Q: What does r²SCAN+rVV10 give for RbLiReBr6 [P-31c]?
A: The nearest neighbours (Re–Br) is 2.52 Å, the nearest neighbours (Li–Br) is 2.69 Å and the nearest neighbours (Rb–Br) is 3.37 Å.

Q: What does r2SCAN give for CaLaPd2 [P4/mmm]?
A: The electrons per atom (filled shells, La 5d) is 2.2, the band centre from the Fermi level (filled shells, La 5d) is -2.45 eV, the electrons per atom (filled shells, La 4f) is 0.2, the band centre from the Fermi level (filled shells, La 4f) is -2.40 eV, the electrons per atom (filled shells, Pd 4d) is 9.4 and the band centre from the Fermi level (filled shells, Pd 4d) is -3.10 eV.